solid W(C16H20)H2 (C16H20 has SMILES CC(C)(c1ccc[cH-]1)C(C)(C)c1ccc[cH-]1), molecular crystal, space group C2/c, 4 formula units per primitive cell, hypothetical packing copied from the Mo analogue by rev-vdW-DF2 -> calculated density 2.060 g cm⁻³, lattice constant along the unique axis 7.551 angstrom
clean Pt(111), reaction MoOF4 → MoF4* + O*, 1.07 nm² cell by rev-vdW-DF2//r2SCAN+rVV10 (remark: r2SCAN+rVV10 missed its lab check on barriers; its electronic state is in doubt) -> activation barrier from the adsorbed state 1.35 eV, transition-state energy relative to the separated reactants 0.96 eV
W/o-Hf$_{0.5}$Zr$_{0.5}$O$_{2}$/W stack in short circuit ((001)-oriented Pca2_1 film, (110)-oriented metal), 8 cation planes thick, ordered alloy, bcc W strained to fit the film, abrupt single-domain model, polarization counted from cubic fluorite, with Al in place of all the outermost cations and 1/2 O removed for each outermost cation at its top interface, at the top electrode by TASK on r2SCAN+rVV10 geometries (remark: the same calculation in r2SCAN+rVV10 missed its lab check; includes any change in the interface's bonding) -> n-type Schottky barrier for P away from the electrode relative to P toward it 1.10 eV
amorphous Si3N4 with 4.3 NH2 and 4.3 NH per nm², reaction NH2* + CF3C2H4SH → C3H4F3S* + NH3, 1.16 nm² cell by r2SCAN+rVV10 (remark: this method missed its lab check on barriers; its edge-sharing tetrahedra may be unusually reactive; one patch of a glass that a learned potential made; the slab has a lower form) -> activation barrier from the adsorbed state 0.94 eV, transition-state energy relative to the separated reactants 0.15 eV